Simulation summary

Crystal	Space group	System	Method	E_surf [J/m2]
KBi₅S₈(401̄) slab	Cm	-	r2SCAN meta-GGA	0.23
C₇H₄OClF(110) slab	P2₁/c	-	r²SCAN+rVV10	0.13
Mg₂Si₅N₈(110) slab	Cc	-	r²SCAN+rVV10	2.29
Cs₃HSe₂O₈ phase III(100) slab	-	-	r2SCAN meta-GGA	0.17
beta-CoAl(110) slab	-	-	r2SCAN meta-GGA	2.39
Ni₅Al₃(221) slab	Cmmm	spin-restricted	r2SCAN meta-GGA	1.95
SrRhZn3	P4/nmm	(100) surface	r2SCAN meta-GGA	0.91
CaAg9Al2	I41/amd	(310) surface	r2SCAN meta-GGA	0.96